Simulation summary

| crystal | space group | system | method | average outward displacement of the defect's nearest neighbors [Å] | largest atomic shift in the host crystal [Å] |
|---|---|---|---|---|---|
| GaAl2N3 | P3m1 | neutral N vacancy (site 5 of 6), 48-atom cell | PBE | -0.027 | 0.074 |
| ordered Ga$_{0.5}$Al$_{1.5}$O$_{3}$ | Cm | neutral Al vacancy (site 2 of 3), calculated in a cell of 30 atoms | PBE | 0.203 | 0.368 |
| Ga2PAs | F-43m | neutral P-on-Ga antisite (next to 2 As and 2 P), 32-atom cell | PBEsol | -0.004 | 0.068 |
| ordered InP$_{0.6}$Sb$_{0.4}$ | Cm | neutral P vacancy (site 3 of 3), calculated in a cell of 30 atoms | r2SCAN | -0.181 | 0.517 |
| ordered Sb$_{2}$Se$_{1.5}$Te$_{1.5}$ | P1 | neutral Se antisite on the Te site (site 3 of 3), calculated in a cell of 30 atoms | PBE | -0.038 | 0.092 |
| TaMoSe4 | P-6m2 | neutral Se-on-Mo antisite, 24-atom cell | PBE+D3(BJ) | 0.115 | 0.180 |
| AuBeSb | Cmc2$_{1}$ | neutral Be antisite on the Au site, calculated in a cell of 24 atoms | PBEsol | -0.055 | 0.212 |
| VCoNiSi$_{3}$ | R3m | neutral vanadium vacancy (4-fold site), calculated in a cell of 36 atoms | r2SCAN | 0.080 | 0.126 |
| CdI2-type PtSe$_{2}$ | - | neutral Se vacancy, calculated in a cell of 27 atoms | PBEsol | 0.022 | 0.086 |
| SrGa$_{2}$Al$_{2}$ | Imm2 | neutral Sr antisite on the Al site (5-fold site), calculated in a cell of 25 atoms | PBEsol | 0.379 | 0.583 |
| luzonite-type In$_{0.25}$Ga$_{0.75}$As | - | neutral As vacancy, calculated in a cell of 32 atoms | r2SCAN | -0.241 | 0.933 |
| MoPt$_{2}$Si$_{3}$ | Pmc2$_{1}$ | neutral Mo vacancy, calculated in a cell of 24 atoms | r2SCAN | -0.075 | 0.145 |
| ordered AlAs$_{0.5}$P$_{0.5}$ | P$\bar{4}$m2 | neutral P vacancy, calculated in a cell of 64 atoms | LDA | -0.188 | 0.206 |
| alpha-YAl$_{3}$ | - | neutral Al antisite on the Y site, calculated in a cell of 24 atoms | PBEsol | -0.130 | 0.240 |
| Nb$_{3}$MoN$_{4}$ | Pmm2 | neutral Nb vacancy (site 3 of 3), calculated in a cell of 32 atoms | PBEsol | 0.081 | 0.089 |
| HgBa2CuO4 | P4/mmm | neutral O vacancy (5-fold site), 32-atom cell | r2SCAN | -0.106 | 0.163 |
| Zn5S4Se | Cm | neutral Zn vacancy (site 5 of 5), 30-atom cell | PBEsol | -0.053 | 0.118 |
| Cd2Zn2Se2TeS | P3m1 | neutral Cd-on-Te antisite, 32-atom cell | PBEsol | 0.056 | 0.086 |
| PtPdSi$_{2}$ | Pmn2$_{1}$ | neutral Si vacancy (site 2 of 2), biaxially strained by +1.6% in the (001) plane (ordered-cell indices), supercell of 32 atoms | LDA | 0.011 | 0.117 |
| ordered Ga$_{0.25}$In$_{0.75}$N | P$\bar{4}$3m | neutral Ga vacancy, calculated in a cell of 32 atoms | PBE | 0.425 | 0.425 |
| SrCaIr$_{3}$O$_{8}$ | R3m | neutral Ir vacancy, calculated in a cell of 26 atoms | PBEsol | 0.275 | 0.395 |
| La2H5 | I41/amd | neutral H vacancy (12-fold site), 28-atom cell | PBEsol | -0.202 | 2.324 |
| CsKTeCl$_{6}$ | F$\bar{4}$3m | neutral Cl vacancy, calculated in a cell of 36 atoms | PBE | -0.305 | 0.501 |
| CaMgSi | Pnma | neutral Mg vacancy, calculated in a cell of 24 atoms | PBEsol | 0.052 | 0.227 |